Computed values

| formula | symmetry | case | theory | result |
|---|---|---|---|---|
| NiCrSe₂ | P3̄m1, trigonal | - | PBEsol | DOS within ~0.2 eV of E_F 0.631 states/eV per atom; near-E_F spin polarization 52.90 %; maximum local spin moment 2.589 μ_B |
| MoTa₂N₃ | P6̄m2, hexagonal | - | WC | DOS within ~0.2 eV of E_F 0.386 states/eV per atom |
| Mo₂NbZrN₄ | P2/m, monoclinic | under biaxial strain of +1.5% in the (001) plane, other dimensions fixed | PBE | DOS within ~0.2 eV of E_F 0.342 states/eV per atom |
| ordered Ta₀.₅Nb₀.₅N | P6̄m2, hexagonal | -2% (0001) biaxial strain | LDA | DOS within ~0.2 eV of E_F 0.182 states/eV per atom; average v_F 3.992 10⁵ m/s |
| SnPt2Se6 | P-3m1 | - | rev-vdW-DF2 | DOS within ~0.2 eV of E_F 0.164 states/eV per atom |
| ZnCuO₂ | P6̄m2, hexagonal | - | LDA | DOS within ~0.2 eV of E_F 0.522 states/eV per atom; average v_F 2.929 10⁵ m/s |
| MoAlN₂ | P3̄m1, trigonal | - | SCAN | DOS within ~0.2 eV of E_F 0.271 states/eV per atom; average v_F 6.745 10⁵ m/s |
| ordered Ta₀.₅Nb₀.₅C | P6̄m2, hexagonal | - | PBEsol | DOS within ~0.2 eV of E_F 0.422 states/eV per atom; average v_F 6.315 10⁵ m/s |
| ReMoS₄ | P6̄m2, hexagonal | lattice parameters set to MoReSe₄ values | r2SCAN | DOS within ~0.2 eV of E_F 0.409 states/eV per atom |
| OsPtLi₂O₆ | R3̄, rhombohedral | -3% (0001) biaxial strain | revTPSS | DOS within ~0.2 eV of E_F 0.408 states/eV per atom |
| Ni₆PtFe | P4/mmm, tetragonal | - | LAK | DOS within ~0.2 eV of E_F 0.865 states/eV per atom; near-E_F spin polarization -68.33 %; maximum local spin moment 3.165 μ_B |
| Ti3W4 | Fmmm | -1.6% uniaxial strain along [001] | PBE | DOS within ~0.2 eV of E_F 1.203 states/eV per atom; strain energy per atom 2.596 meV/atom; tension-positive uniaxial stress -3.107 GPa |
| ordered Hg₀.₇₅Zn₀.₂₅S₀.₅Se₀.₅ | I4/mmm, tetragonal | lattice parameters set to Cd₃ZnS₂Se₂ values | LDA | DOS within ~0.2 eV of E_F 0.352 states/eV per atom |
| VHfSe₂Te₂ | - | freestanding sheet, uniaxial strain ε_xx = +1%, x ∥ shortest lattice vector | PBE | DOS within ~0.2 eV of E_F 0.537 states/eV per atom; near-E_F spin polarization 72.00 %; maximum local spin moment 1.430 μ_B; strain energy per atom 0.633 meV/atom; σ_2D (uniaxial, tensile positive) 0.466 N/m |
| Zr₂Hf₂CN₃ | Imm2, orthorhombic | under biaxial strain of +2% in the (010) plane, other dimensions fixed | PBE | DOS within ~0.2 eV of E_F 0.268 states/eV per atom |
| PbSiGe₂ | R3m, rhombohedral | uniaxial [0001] strain of +2.4%, laterally clamped | PBE | DOS within ~0.2 eV of E_F 0.169 states/eV per atom; average v_F 6.466 10⁵ m/s; strain energy per atom 4.511 meV/atom; tension-positive uniaxial stress 2.139 GPa |